Simulation summary

Task: estimate the r2SCAN result for N on Se's site in zinc-blende ZnSe [F-43m] (charge -1, atom: Se with 4 Zn at 2.44 to 2.55 Å, 3.9 Å from the defect).
Answer: QTAIM atomic charge of Se in the ground state -0.82 e and defect-induced change in the Bader charge on selenium -0.01 e